First-principles data

formula & space group & system & functional & remark & result \\
\hline
AlN (aluminum nitride) & - & P substituting for N, charge +4, atom: P with 2 N at 1.76 to 1.88 Å and 4 Al at 2.16 to 2.57 Å, part of the defect & PBEsol ΔSCF on r2SCAN geometries & such values missed their lab check, which had only other elements; metastable, as the same atoms form a lower defect; an unsure alignment & P 2p core-level shift with respect to P_Al in the +2 charge state -1.71 eV \\
Al2O3 on InP(001) (In-term.) & - & P atom (bonded to 1 P at 2.16 Å and 3 In at 2.48 to 2.70 Å; bonded to the added P; 2.4 Å into the InP from the interface) at P on In's site (charge +2; 0.4 Å into the InP from the interface) in a stack & HSE06 ΔSCF & atoms' shifts narrowly missed their lab check; one small model of the interface; includes a wider rearrangement of the stack; atoms move off their sites & P 2p CLS vs. the mean BE in the defect-free InP interior 1.23 eV \\
4H-SiC & P63mc & P substituting for Si adjacent to Ti substituting for Si, 4H polytype, charge +1, on the Si site with 4 C at 1.88 to 1.89 Å, atom: P with 4 C at 1.78 to 1.83 Å, part of the defect & PBEsol ΔSCF on r2SCAN geometries & such values missed their lab check, which had only other elements & P 2p core-level shift with respect to P_Si in the +1 charge state -0.07 eV \\
Si2N2O & Cmc21 & P substituting for Si adjacent to P substituting for Si, charge -2, atom: P with 3 N at 1.53 to 1.70 Å and 1 O at 1.60 Å, part of the defect & r2SCAN ΔSCF & such values missed their lab check, which had only other elements & P 2p core-level shift with respect to P_Si in the +1 charge state -2.92 eV; P 2p BE shift due to initial-state effects, relative to the P-on-Si defect at q = +1 -2.93 eV; core-hole screening contribution to the P 2p binding-energy shift with respect to substitutional P_Si with charge +1 0.01 eV \\
GaN (gallium nitride) & - & P substituting for N adjacent to S substituting for N, charge +1, atom: P with 4 Ga at 2.18 to 2.21 Å, part of the defect & HSE06 ΔSCF on r2SCAN geometries & such values missed their lab check, which had only other elements & P 2p core-level shift with respect to P_Ga in the +2 charge state -5.84 eV \\